Calculated properties

Compound; Symmetry; Case; Method; Electron affinity χ [eV]
(100)-oriented ordered Ga₀.₂Al₀.₈P₀.₂Sb₀.₈ surface; Imm2, no. 44; 8.5 Å thin film; HSE06; 3.95